Crystal; Space group; Case; Theory; Average volume per atom [Å³/atom]
LiRuF6; P312; (11-20) in-plane biaxial strain of +2%; r2SCAN meta-GGA; 12.1